LaSc₄P₄As (space group Imm2, No. 44) | SevenNet-l3i5 (machine-learned potential) | formation energy: -1.4 eV/atom